- ZrMoSi [Pnma], (100) surface, 13.9 Å film: PBEsol near-Fermi-level density of states (DOS, window half-width ≈ 0.2 eV) 0.599 states/eV per atom
- AlIn₃As₄ [#6], cadmium-on-aluminum substitution (site 1 of 2), 1/4 substitution: MACE-MPA-0 (machine-learned potential) substitutional energy 0.48 eV
- PdPtLa₂(112̄0) [#166], t_film = 6.3 Å: PBEsol WF 3.15 eV
- Pd₂Cs₄Te₃Se [#6]: HSE06 (remark: doubtful: the cell and its end members may not have kept one structure) excess enthalpy over a mechanical mixture of Pbam Cs₂PdTe₂ and Pbam Cs₂PdSe₂ 6.696 meV atom⁻¹